Calculated properties

monoclinic Ba$_7$In$_3$O$_2$ (P2/m, No. 10), yttrium substituting for barium (YBa) (site 3 of 4), 1/14 substitution by GGA-PBEsol → ΔE$_{sub}$ -0.29 eV
MgTi2Nb (P4/mmm), Hf substituting for Ti, 1 in 16 by PET-MAD-S 1.6 (machine-learned potential) (remark: doubtful: it relaxed to a cell whose proportions differ from the given one's by over 8%) → ΔE$_{sub}$ 0.09 eV
tetragonal LaCoGe$_3$ (I4mm, No. 107), indium substituting for germanium (InGe) (5-fold site), 1/15 substitution by MACE-MPA-0 (machine-learned potential) → ΔE$_{sub}$ 0.85 eV
tetragonal Cu$_2$PdGeSe$_4$ (I$\bar{4}$2m, No. 121), chlorine substituting for selenium (ClSe), 1/16 substitution by r²SCAN → ΔE$_{sub}$ -0.42 eV
orthorhombic La$_4$Pt$_3$Zn (Pmm2, No. 25), cadmium substituting for zinc (CdZn), 1/4 substitution by HSE → ΔE$_{sub}$ 0.21 eV
hexagonal Nb$_3$V$_2$N$_5$ (P$\bar{6}$m2, No. 187), arsenic substituting for nitrogen (As$_{N}$) (next to 3 Nb and 3 V), 1/20 substitution by HSE → ΔE$_{sub}$ 4.79 eV
FeB-type titanium monosilicide (Pnma, No. 62), cadmium substituting for silicon (CdSi), 1/16 substitution by r2SCAN+SOC (remark: doubtful: it includes the strain energy of another functional's geometry) → ΔE$_{sub}$ 2.65 eV
tetragonal Sn$_2$TiO$_4$ (P4$_2$/mbc, No. 135), hafnium substituting for tin (HfSn), 1/8 substitution by DFT-LDA (remark: doubtful: it includes the strain energy of another functional's geometry) → ΔE$_{sub}$ -1.89 eV
rhombohedral Mo$_2$CrMn$_3$ (R$\bar{3}$m, No. 166), tungsten substituting for molybdenum (WMo), 1/8 substitution by DFT-LDA (remark: doubtful: it includes the strain energy of another functional's geometry) → ΔE$_{sub}$ 2.57 eV
Fe-langasite Sr$_3$Fe$_3$Si$_2$NbO$_{14}$, aluminum substituting for silicon (AlSi), 1/6 substitution by r²SCAN (remark: not the ground state) → ΔE$_{sub}$ 2.14 eV
laitakarite (Bi$_4$Se$_3$), sodium substituting for bismuth (NaBi) (6-fold site), 1/16 substitution by HSE06+D3(BJ) (remark: doubtful: it includes the strain energy of another functional's geometry) → ΔE$_{sub}$ -1.40 eV
Hf2Ta3Ge4 (P21/c), Zn substituting for Ge (next to 1 Ge, 4 Hf and 4 Ta), 1 in 16 by GGA-PBEsol → ΔE$_{sub}$ 0.42 eV